First-principles data

GGA-PBEsol gives the band of the antisymmetric N-C stretch of CH3 bonded to N (mixed with the rock of CH3 bonded to N; skeletal bend at HfH bonded to five C, N and O; one mode per cell) at the reacting site after the step O-Hf(C5H5)(NMe2)2* → O-HfH(C5H5)(NMe2)* + MeN=CH2 (earlier: HfCp(NMe2)3 binds at O-H and loses NMe2 as HNMe2) on α-cristobalite SiO2(101) surface with 4.9 single silanol groups per nm² (1.6 nm² supercell) (remark: the product may have lower forms) a mean internuclear distance r of the bonds taking part in the stretch of 1.446 Å.

rev-vdW-DF2 gives the band of the symmetric Si-B stretch of BH2 bonded to two Si (mixed with the motion of the slab's own bonds; one mode per cell) at the reacting site after the step B2H6(g) → BH3* + BH3(g) (at the two atoms of one dimer (bare Si and bare Si)) on Si(001)-2×1 with all other surface sites capped by H (2.4 nm² supercell) (remark: the product may have lower forms) a mean internuclear distance r of the bonds taking part in the stretch of 2.070 Å.